First-principles data

The reaction Ge-Se + H2S → Ge-SH + H-Se of one molecule with one Ge-Se bond in amorphous GeSe2 (lowest found in a search over such bonds) was studied in rev-vdW-DF2 on r²SCAN+rVV10 geometries (remark: the same calculation in r2SCAN+rVV10 missed its lab check on reaction energies; a learned potential made the glass), where its reaction energy (from the free gas and the empty glass, negative if favourable) equals -0.13 eV.
The Mn_Ir-H_i pair in cubic Ir (iridium) (Fm-3m) (separated by 3.28 Å, 3 host atoms adjacent to both, 6 Ir around H, 108-site supercell) was studied in RPBE on rescaled r²SCAN geometries (remark: not checked against measurements), where its binding energy (positive if they attract) equals 0.034 eV.
Within DFT (PBEsol), a random distribution of Pt on the Ru sublattice of hexagonal Ru (ruthenium) (P6₃/mmc) (12.0 defects per 100 lattice sites) is found to have a density of 13.9 g/cm³ and a volume change from the perfect crystal with as many sites (uncertain by 0.5 points or more) of 1.5 %.
Within DFT (r2SCAN), a regular Si atom (as a self-trapping site) near the interface of HfO2/SiO2 on Si0.75Ge0.25(001) strained to Si (2.4 Å into the amorphous SiO2 from interface 4, the lower (001) face of Si0.75Ge0.25 against SiO2, at a site bonded to 4 O) (remark: one site in one model; shallow levels aren't counted) is found to have a stable charge across the gap of Si0.75Ge0.25 of 0.00 e.
wurtzite AlN co-doped with Ca (4.17% of cation sites) and Ge (4.17% of cation sites) (unstressed, one Al₄₄Ca₂Ge₂N₄₈ SQS, uniform polarity inversion across the flat-layer hexagonal state) was studied in DFT (r2SCAN) (remark: the same calculation in r2SCAN+rVV10 missed its lab check; real films switch at far lower fields), where its intrinsic coercive field from the path's steepest slope (forward) equals 33.3 MV/cm and its intrinsic coercive field from the path's steepest slope (backward) equals 33.6 MV/cm.
Within B3LYP-D4/C-PCM, the second intermediate in the aqueous cleavage of the Zr-O bond of ZrF3-OSi(OH)3 (a cluster model of a silicate of Zr) by F⁻ (3 further explicit waters, etchant at 1 mol/L, a path on which the metal first binds the new group; at this point: with the bond whole and a new group other than water on the metal) is found to have a Zr-O distance (bond to the leaving group) of 2.323 Å.
Within HSE06 on r²SCAN geometries, a Zn atom (bonded to 4 O; 3.92 Å from the defect) at an O vacancy with one H 4.2 Å away (charge -1; as H on metal; the missing O was bonded to 1 Ga and 3 Zn; the metals nearest to the vacant site are Zn at 1.4 Å, Zn at 1.4 Å, Zn at 1.6 Å, Zn at 3.4 Å and Zn at 3.4 Å) in amorphous In-Ga-Zn-O (In:Ga:Zn = 1:3:6) (remark: such values missed their lab check; a learned potential made the glass; metals trap two of the electrons, and in HSE06 such forms are almost never as stable as charge +1) is found to have a quadrupole coupling C_Q of ⁶⁷Zn of -19.6 MHz.
Within HSE06 + one-dimensional multiphonon theory, the S(C)-Cᵢ complex in 4H-silicon carbide (hexagonal C site, spin moment 1 μB in charge state +1 and 0 μB in charge state 0, metastable in charge state 0) (remark: from an extrapolated curve; such values missed their lab check badly, and real capture can be far faster) is found to have a direct multiphonon capture cross-section at 300 K (hole capture at charge 0) of 9.4e-20 cm², a direct multiphonon capture cross-section at 150 K (hole capture at charge 0) of 6.7e-20 cm², a direct multiphonon capture cross-section at 450 K (hole capture at charge 0) of 1.9e-19 cm², a direct multiphonon capture coefficient at 300 K (hole capture at charge 0) of 8.6e-13 cm³/s and an activation energy of the capture cross-section near 300 K (hole capture at charge 0) of 0.03 eV.
Within RPBE//r²SCAN+rVV10, the etch step *Ge + *OH + HBr(g) → *Ge-Br + H2O(g) (HBr turning OH into H2O; once the site has reacted with 1 HBr) on pristine (110) facet of rutile-phase GeO₂ (cell area 1.07 nm²) (remark: not checked against measurements; sensitive to the slab's thickness) is found to have an activation barrier (from the adsorbed state) of 0.14 eV, a transition-state energy (relative to the separated reactants) of 0.22 eV and a reverse barrier (from the adsorbed products) of 0.18 eV.
Within r²SCAN on HSE06 geometries, Rh on Hf's site in HfZrO4 (Pc) (polar orthorhombic phase, Hf and Zr in alternate (001) planes, charge -2, spin 1/2, about C1 symmetry, nucleus: Rh with 5 O at 2.08 to 2.26 Å, part of the defect and with the most spin) is found to have a net spin on the atom (in its Voronoi cell) of 0.825 electrons.
An In atom (bonded to 6 O at 2.07 to 2.31 Å) in amorphous In-Zn oxide (In:Zn = 5:1) (defect-free, quenched sample 3) was studied in r²SCAN with semicore states (remark: such values missed their lab check, which had only other elements; a learned potential made the glass), where its quadrupole coupling C_Q of ¹¹⁵In equals -242 MHz.
Within DFT (r2SCAN), a Zn atom (bonded to 6 O; 3.82 Å from the defect) at an O vacancy holding one H (charge +1; as H on metal; the missing O was bonded to 2 Ga and 2 Zn; nearest metals Ga at 1.8 Å, Ga at 2.1 Å, Zn at 2.4 Å, Zn at 2.4 Å and Zn at 3.5 Å) in gallium zinc oxide (amorphous, 1 Ga per 1 Zn) (remark: not checked against measurements; a learned potential made the glass; without the cell's charged background, about 0.2 eV higher per unit of positive charge; with the core hole its sign may differ) is found to have an initial-state Zn 1s binding-energy shift (relative to its element's mean in the defect-free film) of -0.51 eV and an initial-state Zn 1s binding-energy shift (relative to the same atom without the defect) of 0.12 eV.
A Zn atom (bonded to 3 O; 2.50 Å from the defect) at two interstitial H from a split H2 (charge 0; as one H on metal and a hydroxyl; the metals nearest to either H are Zn at 1.6 Å, Ga at 2.5 Å, Zn at 2.5 Å, Ga at 3.2 Å and In at 3.7 Å) in amorphous InGaZnO₄ with a low mass density of 4.75 g cm⁻³ was studied in HSE06 on r²SCAN geometries (remark: such values missed their lab check; a learned potential made the glass), where its quadrupole coupling C_Q of ⁶⁷Zn equals 55.2 MHz.
the Si(CH₃)₂(NH₂)-NHSiH₃ + 2 HF reaction (aqueous, Si-N cleavage, SiCN cluster model) (3 additional explicit water molecules, 1 M preassociated etchant, associative pathway) was studied in r²SCAN-D4/SMD//B3LYP-D4 (remark: this method missed its lab check; the change with temperature is unreliable; ωB97M-V's Si-N barriers are far below those from measured etch rates), where its log10 of the Eyring rate per bond in s⁻¹ (80 °C, 1 mol/L of preassociated etchant) equals 7.3.
solid Au(CNtBu)(CF3) (CF3 has SMILES F[C-](F)F) (molecular solid with P21/c symmetry, 8-formula-unit primitive cell, idealized ordered version of a disordered crystal) was studied in r²SCAN+rVV10//rev-vdW-DF2 (remark: the same calculation in rev-vdW-DF2 missed its lab check on differences between like compounds), where its sublimation enthalpy at 298 K equals 117.0 kJ/mol.
Within r²SCAN with HSE06 band edges, Moᵢ in rutile (titanium dioxide) (remark: a lower state may be missing; an unsure finite-size correction; the guest may have taken a host atom's site) is found to have a zero phonon line (hole capture at charge +4) of 2.25 eV, a relaxation energy (hole capture at charge +4) of 0.72 eV, a mean phonon energy (hole capture at charge +4) of 73 meV, a lower bound on the Huang Rhys factor (hole capture at charge +4) of 9.9, a classical barrier to nonradiative capture (hole capture at charge +4) of 0.81 eV and an emission width at 300 K (hole capture at charge +4) of 0.57 eV.
Within HSE06 on r²SCAN+rVV10 geometries, HfO₂ (polar orthorhombic Pca2₁) doped with Sc on 12.5% of the cation sublattice and charge-balanced by vacancies on 3.12% of O sites (biaxially strained (-2%) (001) film, single Hf₂₈Sc₄O₆₂ SQS, coherent polarization reversal through the tetragonal structure) (remark: not checked against measurements; the tetragonal structure is distorted) is found to have a switching barrier of 50.0 meV per formula unit.
the gas-phase protolysis Al(C2H5)2F + HF → Al(C2H5)F2 + C2H6 was studied in CCSD(T)//ωB97X-D3(BJ) (remark: the same calculation in ωB97M-V missed its lab check on activation energies), where its activation enthalpy at 298 K (from separated reactants, singlet path) equals -21.5 kJ/mol.
Within DFT (r2SCAN), interstitial O near the interface of HfO2/SiO2 on Si(110) (1.6 Å into the amorphous HfO2 from interface 3, the second interface of SiO2 with HfO2, bonded to 2 Hf + 1 O at charge 0, bonded to 3 Hf at charge -2, Fermi level at the VBM of Si, against O2 molecules) (remark: one site in one model; not checked against measurements) is found to have a formation energy (charge 0) of 1.04 eV.
Within HSE06 ΔSCF on r²SCAN geometries, the O atom (of those within 4 Å) whose 1s level changes most at an O vacancy (charge +2) in indium gallium oxide (amorphous, 1 In per 1 Ga) (remark: not checked against measurements; a learned potential made the glass; without the cell's charged background, about 0.2 eV higher per unit of positive charge; some sites aren't minima in HSE06; some sites include a lasting rearrangement of the glass) is found to have a core-level O 1s binding-energy shift (relative to its element's mean in the defect-free film, mean over the 9 sites where it's bonded to 3 In and 1 Ga) of 0.41 eV, a core-level O 1s binding-energy shift (relative to its element's mean in the defect-free film, mean over the 3 sites where it's bonded to 4 In) of 0.20 eV and a core-level O 1s binding-energy shift (relative to its element's mean in the defect-free film, mean over the 9 sites where it's bonded to 1 In and 2 Ga) of 0.32 eV.
The reaction O-H* + WF6 → O-WF5* + HF (first ligand exchange) on hydroxylated rutile SnO2(110), with 4.7 terminal OH and 4.7 bridging OH per nm² (1.29 nm² cell) was studied in RPBE//r²SCAN+rVV10 (remark: not checked against measurements; other bonds change too; sensitive to the slab's thickness), where its adsorption energy before reaction (negative if bound) equals 0.90 eV.
Au(Ga) in monoclinic gallium oxide (Ga site with 6 O ligands, mean bond length 2.00 Å, net spin moment 1 μB when the charge is +1 and 0 μB when it is 0) was studied in HISS (remark: such barriers missed their lab check, and real ones can be far lower), where its Marcus capture barrier (electron capture at charge +1) equals 0.56 eV.
Within ωB97M-V/SMD//B3LYP-D4, Si-H bond oxidation by ClO⁻ in water, with the Si(OSiH₃)(SiH₃)₂-H cluster representing silicon's native oxide (multistep oxidation in 1 M etchant with 3 extra explicit solvent waters) (remark: this method missed its lab check; the change with temperature is unreliable; only the oxidant's O transfer was searched, and its Cl transfer may be much faster) is found to have a Gibbs energy barrier at 80 °C (largest rise from the reactants or any minimum reached first) of 76.5 kJ/mol and a log10 of the Eyring rate per bond in s⁻¹ (80 °C, 1 mol/L of etchant) of 1.5.
the reaction Al(dmap)Cl2* → Al(dmap)Cl* + Cl* on Al/Cu-terminated θ-CuAl2(101) (dmap: 1-dimethylamino-2-propoxide) was studied in rev-vdW-DF2 (remark: this method puts whole depositions too far uphill), where its reaction energy (each species adsorbed separately) equals -0.10 eV.
Within HISS, C on Ga's site with added H near the interface of Al2O3 on GaN(0001) (5.9 Å into the GaN from interface 1, the Ga face, (0001), of GaN against Al2O3) (remark: one site in one model; the passivant doesn't stay bonded at the defect; not checked against measurements) is found to have a passivation reaction energy (negative if exothermic) exchanging atoms with H2 molecules (Fermi level at mid-gap of GaN) of -0.97 eV.
Within DFT (r2SCAN), the Sc(Al)-Nᵢ complex in 2H-aluminum nitride (charge-state-specific ground-state geometry) (remark: not checked against measurements) is found to have a lowest principal value of the elastic dipole (positive if it expands the crystal) (charge +1, Fermi level at the valence band top) of 19.8 eV, a middle principal value of the elastic dipole (positive if it expands the crystal) (charge +1, Fermi level at the valence band top) of 19.9 eV and a highest principal value of the elastic dipole (positive if it expands the crystal) (charge +1, Fermi level at the valence band top) of 30.8 eV.
Within hybrid DFT (HSE06), Pt(B) in monoclinic Al₇BN₈ (Cm) (atomically ordered alloy, each species in equilibrium with its pure elemental phase) (remark: a hybrid suits this metal reservoir poorly; not checked against measurements) is found to have a formation energy with Fermi level in mid gap of 4.09 eV, a most stable charge with Fermi level in mid gap of -1 e, a formation energy with Fermi level at valence band top (charge +2) of 2.74 eV, a formation energy with Fermi level at valence band top (charge +1) of 3.07 eV, a formation energy with Fermi level at valence band top (charge 0) of 4.40 eV and a formation energy with Fermi level at valence band top (charge -1) of 6.62 eV.
Within hybrid DFT (HSE06), an O vacancy capturing one H in amorphous In-Si-O (In:Si = 14:1) (averaged over sites, Fermi level at EC, chemical potentials from ½O₂ and ½H₂) (remark: a learned potential made the glass; not checked against measurements) is found to have a formation energy (charge +1) of 2.62 eV.
Within rev-vdW-DF2//r²SCAN+rVV10, the etch step (*Ge)(*GeH)2Ge(OCH3) + HF(g) → (*Ge)(*GeH)GeF(OCH3) + *GeH2 (HF breaking the Ge-Ge chain bond) on Ge(110), with one H on each top Ge atom (1.36 nm² cell) (remark: not checked against measurements) is found to have an adsorption energy before reaction (negative if bound) of -0.47 eV, a reaction energy (from the separated reactants to the product) of 0.65 eV and a reaction energy (from the separated reactants to the product, at the best site found) of 0.57 eV.
Within r²SCAN+rVV10//rev-vdW-DF2, the reaction Mo(CH2CHCH2)Cp(CO)2* → Mo(CH2CHCH2)(CO)2* + (Cp)* on Mo(321) (remark: the same calculation in rev-vdW-DF2 missed its lab check; an adsorbate's ring lies on the surface, and has nearly left its metal) is found to have an activation barrier from the adsorbed reactant of 0.59 eV.
Within ωB97X-D3(BJ), the transition state of the gas-phase protolysis SiH(N(CH3)2)(NH2)2 + NH3 → Si(N(CH3)2)(NH2)3 + H2 (singlet reaction channel) is found to have a H-H distance (forming bond) of 1.17 Å and a H-H Mayer bond order (forming bond) of 0.42.
A random distribution of W on the Ta sublattice of cubic Ta (tantalum) (Im-3m) (6.0 defects per 100 lattice sites) was studied in DFT (PBEsol), where its root-mean-square displacement of the atoms from their lattice sites equals 0.03 Å and its largest principal strain against the perfect crystal at equal volume (in any cell, uncertain by up to 2 points) equals 0.3 %.